* K<sub>2</sub>IrCuH<sub>6</sub> in P-3m1, #164: r²SCAN electron effective mass in the ab plane 0.99 m0, conduction-band effective mass along c 0.50 m0
* Cs2LaTbS4 in P2/m: r²SCAN+rVV10 electron effective mass m<sub>e</sub>* along the b direction 0.49 m0, effective mass of conduction electrons along a direction inclined 2° to the reciprocal lattice vector a* 0.54 m0, electron effective mass along a direction 2° from [001] 0.61 m0
* CsHf<sub>2</sub>(AsO<sub>4</sub>)<sub>3</sub> in R-3c, #167: r²SCAN electron effective mass in the ab plane 0.59 m0, conduction-band effective mass along c 0.54 m0
* KBiCl<sub>6</sub> in P1, #1: r²SCAN+rVV10 m<sub>e</sub>* at 12° from [1−1−1] 2.7 m0, m<sub>e</sub>* at 17° from [110] 16 m0, m<sub>e</sub>* at 14° from [1−11] 30 m0
* tetragonal CaFeAsF: r²SCAN electron effective mass in the ab plane 2.0 m0, conduction-band effective mass along c 33 m0
* MgHgZnF<sub>6</sub> in P-31c, #163: r²SCAN electron effective mass in the ab plane 0.53 m0, conduction-band effective mass along c 0.52 m0
* RbCu<sub>2</sub>H<sub>3</sub> in Cmcm, #63: r²SCAN conduction-band effective mass along c 0.30 m0, m<sub>e</sub>* along a 0.52 m0, electron effective mass m<sub>e</sub>* along the b direction 0.72 m0
* ErAgTe<sub>2</sub> in P-42<sub>1</sub>m, #113: r²SCAN+rVV10 electron effective mass in the ab plane 0.85 m0, conduction-band effective mass along c 0.26 m0
* SrHo2S4 in Pnma: r²SCAN electron effective mass m<sub>e</sub>* along the b direction 0.30 m0, conduction-band effective mass along c 0.67 m0, m<sub>e</sub>* along a 1.1 m0
* K<sub>4</sub>ZnSi<sub>2</sub>O<sub>7</sub> in P-1, #2: r²SCAN effective mass of electrons (10° from the normal to the a–c plane) 0.51 m0, m<sub>e</sub>* at 12° from [101] 0.55 m0, m<sub>e</sub>* along [10−1] 0.60 m0
* Ba<sub>2</sub>NH in R-3m, #166: r²SCAN electron effective mass in the ab plane 0.88 m0, conduction-band effective mass along c 1.0 m0
* MgAgSb in I-4c2, #120: r²SCAN electron effective mass in the ab plane 0.31 m0, conduction-band effective mass along c 1.1 m0
* TiO(SO<sub>4</sub>)·H<sub>2</sub>O in P2<sub>1</sub>2<sub>1</sub>2<sub>1</sub>, #19: r²SCAN m<sub>e</sub>* along a 0.93 m0, conduction-band effective mass along c 29 m0, electron effective mass m<sub>e</sub>* along the b direction 32 m0
* C<sub>8</sub>H<sub>15</sub>B<sub>9</sub>O<sub>2</sub>Ru in P2<sub>1</sub>, #4: r²SCAN+rVV10 electron effective mass along a direction 2° from [001] 1.9 m0, electron effective mass m<sub>e</sub>* along the b direction 4.8 m0, effective mass of conduction electrons along a direction inclined 2° to the reciprocal lattice vector a* 9.4 m0
* Sc<sub>2</sub>Se<sub>3</sub> in C2/c, #15: r²SCAN m<sub>e</sub>* at 2° from [101] 0.29 m0, electron effective mass m<sub>e</sub>* along the b direction 0.34 m0, m<sub>e</sub>* along [10−1] 2.0 m0
* MgTa<sub>2</sub>Co<sub>3</sub>Sb<sub>3</sub> in Cc, #9: r²SCAN m<sub>e</sub>* at 4° from [101] 1.1 m0, electron effective mass m<sub>e</sub>* along the b direction 1.2 m0, m<sub>e</sub>* at 4° from [10−1] 3.9 m0